{"formula": "amorphous InGaZnO₄ quenched at 270 K/ps", "case": "O atom (bonded to 1 In, 1 Ga and 2 Zn; 3.48 Å from the defect) at interstitial H (charge -1; as H on metal; nearest metals Zn at 1.7 Å, In at 2.0 Å, Zn at 2.1 Å, Ga at 2.7 Å and Ga at 3.4 Å)", "xc": "r2SCAN meta-GGA", "remark": "such values missed their lab check; a learned potential made the glass; usually not the lowest form at this charge", "nuclear quadrupole coupling constant C_Q of ¹⁷O [MHz]": -2.23, "quadrupolar asymmetry parameter η_Q": 0.70}